At the DFT-r2SCAN level, GaTaO4 [C2/m] (at 300 K) shows a 50% quantile of the κ$_{L}$-weighted phonon frequency distribution for a 100 nm grain size of 80 cm-1 and a 90% quantile of the κ$_{L}$-weighted phonon frequency distribution for a 100 nm grain size of 269 cm-1.
At the r2SCAN+U level, Sr2Fe2O5 [Ima2] (at 300 K) shows a 50% quantile of the κ$_{L}$-weighted phonon frequency distribution for a 100 nm grain size of 63 cm-1 and a 90% quantile of the κ$_{L}$-weighted phonon frequency distribution for a 100 nm grain size of 423 cm-1.
According to DFT-r2SCAN, Ca$_{3}$Sc$_{2}$(SeO$_{3}$)$_{6}$ [R$\bar{3}$c, #167] (T = 600 K) has a 50% quantile of the κ$_{L}$-weighted phonon frequency distribution for a 100 nm grain size of 46 cm-1 and a 90% quantile of the κ$_{L}$-weighted phonon frequency distribution for a 100 nm grain size of 133 cm-1.
At the DFT-r2SCAN level, La$_{2}$Si$_{3}$O$_{9}$ [P6$_{3}$/m, #176] (T = 600 K) shows a 50% quantile of the κ$_{L}$-weighted phonon frequency distribution for a 100 nm grain size of 72 cm-1 and a 90% quantile of the κ$_{L}$-weighted phonon frequency distribution for a 100 nm grain size of 459 cm-1.